* gas-phase conversion of SiHCl₃ to SiCl₃OCHO via protonolysis by HCOOH with release of H₂: PW6B95-D3(BJ)//ωB97X-D3(BJ) reaction enthalpy at 298 K -71.5 kJ/mol
* amorphous InGaZnO4, O atom (neighbours Zn at 1.95 Å (which has 4 O), Zn at 1.97 Å (4 O), In at 2.14 Å (6 O), In at 2.28 Å (6 O)), defect-free, quenched sample 2, 1 eV broadening, energy scale calibrated to ZnO's measured peak: r2SCAN with a full core hole (remark: such values missed their lab check; a learned potential made the glass) onset of the O K-edge absorption (where the cross-section reaches 0.25 Mb) 531.75 eV, centroid of the O K-edge absorption (over 528 to 548 eV) 538.35 eV, peak energy of the O K-edge absorption (1st of 2 peaks) 533.5 eV, peak energy of the O K-edge absorption (2nd of 2 peaks) 537.3 eV
* monoclinic hafnium oxide, C interstitial (Cᵢ), charge +3, spin 1/2, about C1 symmetry, nucleus: O with 1 C at 1.35 Å and 3 Hf at 2.23 to 2.41 Å, 1.35 Å from the atom with the most spin: DD-PBE0 on HSE06 geometries (remark: this charge is never the stable one) isotropic ¹⁷O hyperfine coupling a -24.4 MHz, axial ¹⁷O hyperfine coupling b (A∥ = a + 2b) -16.7 MHz, quadrupole coupling eQVzz/h of ¹⁷O -7.76 MHz, net spin on the atom (in its Voronoi cell) 0.092 electrons
* amorphous InZnO_x (In/Zn = 1/1), O atom (bonded to 2 In and 2 Zn at 1.98 to 2.16 Å), defect-free, quenched sample 2: r2SCAN with semicore states (remark: such values missed their lab check; a learned potential made the glass) quadrupole coupling C_Q of ¹⁷O 1.70 MHz